* Ti3AlSi2 (P63/mmc): PBE+SOC density of states within about 0.4 eV of the Fermi level 0.605 states/eV per atom
* monoclinic Sc$_{4}$InN$_{5}$ (scandium indium nitride) (C2/m, monoclinic), uniaxial strain ε = -2% along [100]: PET-OMat-S (machine-learned potential) volume 11.7 Å³ per atom
* ZrNbC2 (R-3m), -0.75% uniaxial strain along [0001]: PBE lattice constant a 3.241 Å, lattice constant c 15.80 Å, density 7.215 g/cm³, mean distance to the nearest neighbour 2.271 Å, shortest distance from C to its first shell of neighbours 2.254 Å, longest distance from C to its first shell of neighbours 2.323 Å
* monoclinic In$_{5}$AlN$_{6}$ (indium aluminum nitride) (Cm, monoclinic), uniaxial strain ε = +2.25% along [100]: PBEsol energy relative to the unstrained cell 3.655 meV/atom, uniaxial stress, positive in tension 3.708 GPa
* InSbSeTe2 (R3m): PET-MAD-S 1.6+D3(BJ) (machine-learned potential) shear modulus (Hill average) 7.53 GPa, Young's modulus (Hill average) 20.91 GPa, elastic constant C11 59.98 GPa, elastic constant C12 37.71 GPa, elastic constant C13 17.10 GPa, elastic constant C33 35.33 GPa
* tetragonal Ba$_{2}$SeS (P4/mmm, tetragonal), biaxially strained by +3.6% in the (001) plane: PBE lowest optical phonon at the zone centre (negative if imaginary) 50.29 cm⁻¹
* hexagonal indium(II) sulfide (InS) (P6$_{3}$mc, hexagonal): PBEsol mean Fermi velocity 4.315 10⁵ m/s, energy relative to the I4/mcm structure 145.5 meV/atom
* SnZnTe$_{2}$ (tin zinc telluride), sheet, biaxial in-plane strain ε = +1.5%: HSE06@PBE computed band gap 1.63 eV